Computed values

rutile SnO2 (P42/mnm), Y on Sn's site, net spin 2 μB at charge +1 and 1 μB at charge 0 by hybrid DFT (HSE06) → configuration coordinate displacement ΔQ for the +1/0 transition 3.49 amu^½ Å, maximum displacement of any atom between the q = +1 and q = 0 geometries 0.20 Å
sinoite (Si2N2O), Sb_Si center, M_tot = 0 μ_B at q = -1, M_tot = 1 μ_B at q = -2 by HISS (remark: one charge is never the lowest (negative U); the same atoms are lower as another defect) → configuration coordinate displacement ΔQ for the -1/-2 transition 4.88 amu^½ Å, maximum displacement of any atom between the q = -1 and q = -2 geometries 0.57 Å